Calculated properties

[HSE06 ΔSCF on r2SCAN geometries] GaP, S substitutional on P complexed with a Zn substitutional on Ga (S_P–Zn_Ga), charge 0, atom: P with 1 Zn at 2.33 Å and 3 Ga at 2.33 to 2.35 Å, 2.3 Å from the defect (remark: such values missed their lab check, which had only other elements; one k-point can split like atoms by about 0.3 eV): core-level P 2p binding-energy shift (relative to the perfect crystal) = -0.32 eV
[PBEsol ΔSCF on r2SCAN geometries] 4H-SiC (P63mc), P on C's site next to a vacancy of Si, 4H polytype, charge -3, on the Si site with 4 C at 1.88 to 1.89 Å and the C site with 4 Si at 1.89 Å, atom: P with 3 Si at 2.18 Å, part of the defect (remark: such values missed their lab check, which had only other elements): core-level P 2p binding-energy shift (relative to P on Si's site at charge +1) = -4.99 eV
[HSE06 ΔSCF on r2SCAN geometries] HfSiO4 (I41/amd), P on Si's site next to Y on Hf's site, charge 0, atom: P with 4 O at 1.53 to 1.55 Å, part of the defect (remark: such values missed their lab check, which had only other elements): core-level P 2p binding-energy shift (relative to P on Si's site at charge +1) = -0.45 eV
[r2SCAN ΔSCF] InP, Rh substitutional on In (Rh_In), charge +2, atom: P with 1 Rh at 2.27 Å and 3 In at 2.65 Å, 2.3 Å from the defect (remark: such values missed their lab check, which had only other elements; one k-point can split like atoms by about 0.3 eV; less sure, as charge may have moved towards the hole): core-level P 2p binding-energy shift (relative to the perfect crystal) = 0.91 eV, final-state (screening) part of the P 2p shift (relative to the perfect crystal) = -0.28 eV